Calculated properties

compound, symmetry, system, functional, remark, substitution energy [eV]
FrNa2SbS4, I-42m, "P substituting for Sb, 1 in 4", r2SCAN+rVV10, -, -0.63
intermetallic Pt2AuCu5, "I4/mmm, No. 139", "substitutional Zn impurity at the Cu site (Zn_Cu) (next to 8 Cu and 4 Pt), on 1 of 20 sublattice sites", r2SCAN+rVV10, -, -0.74
Ruddlesden-Popper Ba2ZrO4, I4/mmm, "Bi substituting for Ba, 1 in 10", SevenNet-l3i5 (machine-learned potential), -, 4.50
intermetallic Y6Co2Zn, "Immm, No. 71", "substitutional Fe impurity at the Co site (Fe_Co) (9-fold site), on 1 of 8 sublattice sites", r2SCAN+rVV10, doubtful: it includes the strain energy of another functional's geometry, 0.26
intermetallic NiIn6, "P4/mmm, No. 123", "substitutional Pb impurity at the In site (Pb_In) (site 3 of 3), on 1 of 24 sublattice sites", DFT (PBEsol), "doubtful: the cells may differ in a second way, such as a distortion that only some of them made, so their differences needn't come from the stated change", 0.20
ordered Hf0.2Ti0.8N, "I4/mmm, No. 139", "substitutional Zr impurity at the Hf site (Zr_Hf), on 1 of 5 sublattice sites", r2SCAN meta-GGA, -, 0.14
intermetallic Ca5Pd2, "P-1, No. 2", "substitutional Ti impurity at the Ca site (Ti_Ca) (4-fold site), on 1 of 20 sublattice sites", HSE06 hybrid DFT, -, 1.57
InSb-IV, Cmcm, "Ru substituting for In (site 1 of 2), 1 in 12", DFT (PBEsol), doubtful, 1.27
CuBS2, I-42d, "O substituting for S, 1 in 16", HSE06 hybrid DFT, doubtful: it includes the strain energy of another functional's geometry, -1.73
monoclinic Ag2CO3, -, "substitutional Au impurity at the Ag site (Au_Ag), on 1 of 12 sublattice sites", DFT (PBEsol), -, 0.55
chalcopyrite CdSnAs2, -, "substitutional Cu impurity at the Cd site (Cu_Cd), on 1 of 8 sublattice sites", vdW-DF-cx, doubtful: it includes the strain energy of another functional's geometry, 0.64
intermetallic Ra2CdBi2, "C2/c, No. 15", "substitutional In impurity at the Cd site (In_Cd), on 1 of 6 sublattice sites", HSE06 hybrid DFT, doubtful: it includes the strain energy of another functional's geometry, 0.45
ordered Mg0.25Hg0.25Zn0.5S, "I-42m, No. 121", "substitutional P impurity at the S site (P_S), on 1 of 16 sublattice sites", r2SCAN+D3(BJ), -, 2.63
Ruddlesden–Popper Sr3Ti2O7, I4/mmm, "Bi substituting for Sr (12-fold site), 1 in 6", r2SCAN meta-GGA, -, 6.21
ordered Si0.5Ge0.5, "R3, No. 146", "substitutional B impurity at the Si site (B_Si) (site 3 of 4), on 1 of 24 sublattice sites", DFT (PBEsol), doubtful, 0.61
RhNbSe2Te2, Pm, "S substituting for Se (next to 2 Nb and 1 Rh), 1 in 8", DFT-LDA, doubtful: it includes the strain energy of another functional's geometry, -0.57
Cd5HgSe3Te3, P3m1, "I substituting for Se (site 1 of 3), 1 in 9", DFT (PBEsol), -, 0.56
Mg9Si5, P63/m, "In substituting for Si (site 3 of 3), 1 in 10", HSE06 hybrid DFT, doubtful: it includes the strain energy of another functional's geometry, 0.58
bcc Au, -, "substitutional Co (Co_Au), on 1 of 32 sublattice sites", r2SCAN meta-GGA, doubtful: it includes the strain energy of another functional's geometry, 0.82
ordered TiPtGe0.25Si0.75, "I-42m, No. 121", "substitutional As impurity at the Si site (As_Si) (site 2 of 2), on 1 of 6 sublattice sites", MACE-MPA-0 (machine-learned potential), -, 0.67
Sc5Hf3N8 (scandium hafnium nitride), "R-3m, No. 166", "substitutional B impurity at the N site (B_N) (next to 3 Hf and 3 Sc), on 1 of 16 sublattice sites", TM, doubtful: it includes the strain energy of another functional's geometry, 3.49
La4Ge3 (lanthanum germanide), "I-43d, No. 220", "substitutional Si impurity at the Ge site (Si_Ge), on 1 of 12 sublattice sites", optB88-vdW, doubtful: it includes the strain energy of another functional's geometry, 0.39
ordered In0.5Ga1.5NAs, "Pm, No. 6", "substitutional Se impurity at the As site (Se_As) (next to 3 Ga and 1 In), on 1 of 8 sublattice sites", HSE06 hybrid DFT, doubtful: it includes the strain energy of another functional's geometry, -0.59
CaBiO2I, "I4mm, No. 107", "substitutional Y impurity at the Ca site (Y_Ca), on 1 of 5 sublattice sites", DFT-LDA, doubtful: it includes the strain energy of another functional's geometry, -0.25